DFT results

Calculations on Ba₂NiTeO₆ (R-3m, rhombohedral) with r2SCAN+U and HSE06 (remark: has imaginary modes) yield a wavenumber of the highest-lying longitudinal polar phonon of 752 1/cm.
Calculations on B2 ScZn (Pm-3m) with r2SCAN yield a √⟨u²⟩ per Cartesian component for Sc at 298 K of 0.090 Å and a √⟨u²⟩ per Cartesian component for Zn at 298 K of 0.107 Å.
With r2SCAN + SOC, we obtain for electrons in Li2TiF6 (P42/mnm) (remark: The electrons are so heavy that they may hop rather than move in bands, which the calculation assumes) a 900 K Seebeck coefficient when doped to 1e+18 carriers per cubic centimeter of -945 μV/K, a 900 K Seebeck coefficient when doped to 1e+19 carriers per cubic centimeter of -746 μV/K, a 900 K Seebeck coefficient when doped to 1e+20 carriers per cubic centimeter of -548 μV/K and a 900 K Seebeck coefficient when doped to 1e+21 carriers per cubic centimeter of -349 μV/K.
With r2SCAN+U, we obtain for MgMnAsO₆ (P-31c, trigonal) (at 300 K) a median speed of heat-carrying phonons along the highest-κ direction of 3.3 km/s and a median relaxation time τ of the heat carriers in the direction of maximum thermal conductivity of 5.4 ps.
Calculations on holes in Ba2MoO3F4 (Cc) with r2SCAN + SOC (remark: The holes are so heavy that they may hop rather than move in bands, which the calculation assumes) yield a 600 K Seebeck coefficient when doped to 1e+18 carriers per cubic centimeter of 815 μV/K, a 600 K Seebeck coefficient when doped to 1e+19 carriers per cubic centimeter of 617 μV/K, a 600 K Seebeck coefficient when doped to 1e+20 carriers per cubic centimeter of 418 μV/K and a 600 K Seebeck coefficient when doped to 1e+21 carriers per cubic centimeter of 217 μV/K.
With HSE06 + SOC, we obtain for hole carriers in Na₂OsO₄ (P-62m, hexagonal) a maximum PF/τ at 300 K of 36 ×10¹⁰ W/(m K² s), a maximum PF/τ at 600 K of 71 ×10¹⁰ W/(m K² s) and a maximum PF/τ at 900 K of 93 ×10¹⁰ W/(m K² s).
With r2SCAN+U, we obtain for FeInTeO₆ (P4₂nm, tetragonal) (remark: without LO-TO splitting) a highest Γ-point phonon frequency of 772 1/cm.
With r2SCAN, we obtain for BaAgP₃O₉ (P2₁2₁2₁, orthorhombic) a max. EO coefficient rij of 0.11 pm/V, a maximum n³r of 0.50 pm/V and a maximum electro-optic figure of merit n³r/ε (ε along the field) of 0.07 pm/V.
With r2SCAN, we obtain for MgBe2P2 (P-3m1) (at 300 K) a lattice thermal conductivity κL of 13 W/(m K), a κL (isotopically pure) of 14 W/(m K), a lattice thermal conductivity κL for 100 nm grains of 9.9 W/(m K), a lattice heat diffusivity of 5.8 mm²/s, an isochoric heat capacity per unit volume of 2.32 MJ/(m³ K) and a heat-capacity-weighted anharmonic linewidth (% of frequency) of 1.1.
Calculations on BaAsF (Cmcm, orthorhombic) (at 300 K) with r2SCAN+rVV10 yield a median free path of the heat carriers of 16 nm, a median group velocity of heat-carrying phonons of 1.8 km/s and a median relaxation time of heat-carrying phonons of 9.3 ps.
Calculations on hole carriers in MgCdTeSe (I2₁2₁2₁, orthorhombic) with HSE06 + SOC yield a 600 K Seebeck coefficient when doped to 1e+18 carriers per cubic centimeter of 601 μV/K, a 600 K Seebeck coefficient when doped to 1e+19 carriers per cubic centimeter of 406 μV/K, a 600 K Seebeck coefficient when doped to 1e+20 carriers per cubic centimeter of 234 μV/K and a 600 K Seebeck coefficient when doped to 1e+21 carriers per cubic centimeter of 112 μV/K.
Calculations on eta-manganese(II) nitride (I4/mmm, tetragonal) (at 600 K) with r2SCAN (remark: metallic, and in good metals electrons carry most of the heat; by PBEsol, their part is 12 W/(m K) at 300 K; the lattice part leaves out scattering by electrons, so may be too high) yield a κL along a of 9.2 W/(m K), a κ_lat (b axis) of 9.2 W/(m K) and a lattice part of the thermal conductivity along c of 8.1 W/(m K).
Calculations on Sr2GeO4 (P21/c) (at 600 K) with r2SCAN yield a κL along a of 1.2 W/(m K), a κ_lat (b axis) of 1.6 W/(m K) and a lattice part of the thermal conductivity along c of 1.2 W/(m K).
Calculations on holes in wurtzite-stannite Cu2HgGeS4 (Pmn21) with HSE06 + SOC yield a maximum PF/τ at 300 K of 10 ×10¹⁰ W/(m K² s), a maximum PF/τ at 600 K of 29 ×10¹⁰ W/(m K² s) and a maximum PF/τ at 900 K of 46 ×10¹⁰ W/(m K² s).
With HSE06, we obtain for RbCrF₆ (R-3, rhombohedral) an ε_inf of 2.38, a refractive index of 1.54, a birefringence δ of 0.018, a sub-gap reflectivity R of 0.045 and an electronic polarizability αe of 8.98 Å³ per formula unit.
Calculations on InS (indium monosulfide) (R3m, rhombohedral) with r2SCAN+rVV10 and r2SCAN yield a position of the strongest Raman peak of 144 1/cm, a percentage share of the strongest Raman line in the spectrum's area of 64, a scattering efficiency of the most intense Raman band of 4700 ×10⁻⁹ per cm per sr, a total Raman scattering efficiency S of 7300 ×10⁻⁹ per cm per sr and an average electronic contribution to the dielectric constant of 6.25.
With r2SCAN + SOC, we obtain for electrons in BaLaCuSeS2 (Cmcm) a 900 K Seebeck coefficient when doped to 1e+18 carriers per cubic centimeter of -600 μV/K, a 900 K Seebeck coefficient when doped to 1e+19 carriers per cubic centimeter of -402 μV/K, a 900 K Seebeck coefficient when doped to 1e+20 carriers per cubic centimeter of -211 μV/K and a 900 K Seebeck coefficient when doped to 1e+21 carriers per cubic centimeter of -64 μV/K.
Calculations on cubic cesium strontium chloride (Pm-3m, cubic) with r2SCAN and r2SCAN+rVV10 yield an ε_inf of 2.48, a refractive index of 1.58, a birefringence δ of 0.000, a sub-gap reflectivity R of 0.050, an electronic polarizability αe of 14.0 Å³ per formula unit and a wavenumber of the highest-lying longitudinal polar phonon of 290 1/cm.
Calculations on Na₅ReO₆ (C2/m, monoclinic) with r2SCAN yield a √⟨u_a²⟩ of Na at 298 K of 0.133 Å, an rms displacement u_rms of Na along [010] at T = 298 K of 0.100 Å, an rms displacement of Na along c at 298 K of 0.133 Å, a √⟨u_a²⟩ of Re at 298 K of 0.064 Å, an rms displacement u_rms of Re along [010] at T = 298 K of 0.065 Å and an rms displacement of Re along c at 298 K of 0.068 Å.
Calculations on conduction electrons in HfSnSi₂O₇ (C2, monoclinic) with r2SCAN + SOC yield a 900 K Seebeck coefficient when doped to 1e+18 carriers per cubic centimeter of -686 μV/K, a 900 K Seebeck coefficient when doped to 1e+19 carriers per cubic centimeter of -488 μV/K, a 900 K Seebeck coefficient when doped to 1e+20 carriers per cubic centimeter of -293 μV/K and a 900 K Seebeck coefficient when doped to 1e+21 carriers per cubic centimeter of -118 μV/K.
Calculations on CuS₂O₅ (C2/c, monoclinic) with r2SCAN+rVV10 (remark: without LO-TO splitting) yield a highest Γ-point phonon frequency of 1112 1/cm.
Calculations on LiMnO(AsO₄) (P-1, triclinic) with r2SCAN+U (remark: without LO-TO splitting) yield a highest Γ-point phonon frequency of 886 1/cm.
With r2SCAN, we obtain for mercury indium sulfide thiospinel (at 300 K) a lattice thermal conductivity κL of 1.6 W/(m K), a κL (isotopically pure) of 1.6 W/(m K), a lattice thermal conductivity κL for 100 nm grains of 1.3 W/(m K), a lattice heat diffusivity of 0.99 mm²/s, an isochoric heat capacity per unit volume of 1.64 MJ/(m³ K) and a heat-capacity-weighted anharmonic linewidth (% of frequency) of 3.9.
With HSE06 + SOC, we obtain for ScNbIr₂Sb₂ (Pmn2₁, orthorhombic) an undoped conductivity σ divided by scattering time τ at 600 K of 0.00054 ×10¹⁸ per Ω m s and an undoped conductivity σ divided by scattering time τ at 900 K of 0.021 ×10¹⁸ per Ω m s.